{"compound": "tetragonal RbIn5Te8", "space_group": "I-4m2", "system": "temperature: 600, bands: hse06, carriers: holes, doping: 19", "method": "r2SCAN's bands fitted to HSE06's (with spin-orbit coupling)", "band gap of the bands used, in HSE06 with spin-orbit coupling [eV]": 1.17}
{"compound": "Na2TaNbO4", "space_group": "Pm", "method": "DFT (r2SCAN)", "lattice thermal conductivity in its best direction at 300 K by the Boltzmann equation in r2SCAN [W/(m K)]": 22.26}
{"compound": "trigonal Re3TcRu2B9", "space_group": "P3m1", "method": "DFT (r2SCAN)", "net moment [μB/atom]": 0.00}
{"compound": "MgZn3Te4", "space_group": "I-42m", "system": "temperature: 900, bands: hse06, doping: 19", "method": "Boltzmann transport at a constant relaxation time (r2SCAN's bands fitted to HSE06's, with spin-orbit coupling)", "Seebeck coefficient with 10¹⁹ electrons per cm³ at 900 K from the bands alone [μV/K]": -249, "conductivity mass with 10¹⁹ electrons per cm³ at 900 K [mₑ]": 0.20, "complexity factor with 10¹⁹ electrons per cm³ at 900 K": 1.2, "peak power factor with electrons at 900 K for 10 fs [μW/(cm K²)]": 35.4, "peak power factor with electrons at 900 K for 10 fs along the best axis [μW/(cm K²)]": 41.8, "ratio of the best axis's peak power factor with electrons at 900 K to the worst axis's at that doping": 1.8}
{"compound": "tetragonal BeGa2Se4", "space_group": "I-4", "method": "r2SCAN+rVV10", "shear modulus [GPa]": 35, "Young's modulus [GPa]": 86}
{"compound": "rhombohedral CoBO3", "space_group": "R-3c", "system": "temperature: 300", "method": "DFT (r2SCAN)", "lattice thermal conductivity along c at 300 K by the Boltzmann equation in r2SCAN [W/(m K)]": 64.57}
{"compound": "orthorhombic Ca2Ga2O5", "space_group": "Pnma", "method": "hybrid DFT (HSE06)", "energy of formation [eV/atom]": -2.46}
{"compound": "Mg2PN3", "space_group": "Cmc21", "method": "r2SCAN with the gap of HSE06, with independent particles", "film's extinction coefficient k at 193 nm": 0.19, "film's refractive index n at 193 nm": 2.62}
{"compound": "rhombohedral Cd2SnGeO6", "space_group": "R3", "method": "hybrid DFT (HSE06)", "energy of formation [eV/atom]": -1.46}
{"compound": "orthorhombic BaPr2Cu2", "space_group": "Cmmm", "system": "element: Ba", "method": "PBEsol, harmonic", "root-mean-square displacement of Ba along one axis at 298 K by PBEsol [Å]": 0.172}
{"compound": "monoclinic NiIr7Si8", "space_group": "Pm", "method": "r2SCAN, harmonic", "lowest optical phonon at Γ (negative if imaginary) by r2SCAN [cm⁻¹]": 59, "highest phonon at Γ without the LO shift by r2SCAN [cm⁻¹]": 450, "lowest phonon among the waves that double the cell (negative if imaginary) by r2SCAN [cm⁻¹]": 9, "most imaginary phonon (negative, or 0 if there is none) by r2SCAN [cm⁻¹]": -30, "top of the phonon spectrum by r2SCAN [cm⁻¹]": 457}
{"compound": "orthorhombic LaSiN2F", "space_group": "C2221", "method": "r2SCANh", "calculated band gap [eV]": 2.02}
{"compound": "Dy7S6F9", "space_group": "C2/m", "system": "no spin", "method": "r2SCAN+rVV10", "density [g/cm³]": 7.59}
{"compound": "hexagonal KZnAs", "space_group": "P63/mmc", "method": "hybrid DFT (HSE06)", "net moment [μB/atom]": 0.00}
{"compound": "tetragonal Sc3Te2Se", "space_group": "I4/mmm", "method": "r2SCAN+rVV10", "density [g/cm³]": 5.50, "energy above competing phases [meV/atom]": 91, "cohesive energy [eV/atom]": 4.85, "states at Fermi level [per eV per atom]": 0.66}
{"compound": "Ni6O7", "space_group": "P-1", "method": "r2SCAN+U", "bulk modulus [GPa]": 177}
{"compound": "cubic Li3TeF", "space_group": "Pm-3m", "method": "hybrid DFT (HSE06)", "net moment [μB/atom]": 0.00}
{"compound": "ScV(BO3)2", "space_group": "R-3", "system": "temperature: 300", "method": "DFT (r2SCAN)", "remark": "without scattering by spins", "lattice thermal conductivity in its best direction at 300 K by the Boltzmann equation in r2SCAN [W/(m K)]": 20.43, "mean lattice thermal conductivity with one isotope of each element at 300 K by the Boltzmann equation in r2SCAN [W/(m K)]": 19.82, "lattice thermal conductivity along a at 300 K by the Boltzmann equation in r2SCAN [W/(m K)]": 20.43, "lattice thermal conductivity along b at 300 K by the Boltzmann equation in r2SCAN [W/(m K)]": 20.43, "lattice thermal conductivity along c at 300 K by the Boltzmann equation in r2SCAN [W/(m K)]": 18.11}
{"compound": "Sm4Ti3O12", "space_group": "R-3", "method": "DFT (r2SCAN)", "shear modulus [GPa]": 90, "Young's modulus [GPa]": 232}
{"compound": "orthorhombic CdAl2SiN4", "space_group": "Pnma", "method": "r2SCAN+rVV10", "volume [Å³/atom]": 11.3}
{"compound": "rhombohedral ZnFeSe2", "space_group": "R3m", "method": "HSEsol", "calculated band gap [eV]": 2.54}
{"compound": "tetragonal ordered Mg3As1.5P0.5", "space_group": "P42/nmc", "method": "hybrid DFT (HSE06)", "calculated band gap [eV]": 1.91}
{"compound": "orthorhombic KCuO", "space_group": "Cmcm", "method": "DFT (r2SCAN)", "calculated band gap [eV]": 1.34}
{"compound": "orthorhombic NaGdTi2O6", "space_group": "Cmc21", "method": "DFT (r2SCAN)", "shear modulus [GPa]": 72, "Young's modulus [GPa]": 182}